Crystal  Space group  System  Method  Remark  Result
Hg4MnSe2Te3  Imm2  -  PET-OMat-S (machine-learned potential)  not the ground state  lowest optical phonon at the zone centre (negative if imaginary) 19.08 cm⁻¹
Sc2N  R-3m  -  rVV10  -  lowest optical phonon at the zone centre (negative if imaginary) 56.85 cm⁻¹
AgAuSn2  P4/mmm  -  r²SCAN  -  lowest optical phonon at the zone centre (negative if imaginary) 13.83 cm⁻¹
LiRu2Si  Fm-3m  -  MACE-MPA-0 (machine-learned potential)  -  lowest optical phonon at the zone centre (negative if imaginary) 133.3 cm⁻¹
TiIr2Ga  I4/mmm  -  r²SCAN  -  lowest optical phonon at the zone centre (negative if imaginary) 117.8 cm⁻¹
Ga4N3Sb  P3m1  on the lattice of Ga4N3As  PBEsol  -  lowest optical phonon at the zone centre (negative if imaginary) -42.97 cm⁻¹
Pt2Al3  I4/mmm  on the lattice of Ru2Al3  HSE06  -  lowest optical phonon at the zone centre (negative if imaginary) 81.95 cm⁻¹
BaSrH3I  C2/m  -  PBEsol  -  lowest optical phonon at the zone centre (negative if imaginary) 53.75 cm⁻¹; mean electronic relative permittivity 4.896; long-wavelength refractive index (mean over directions) 2.213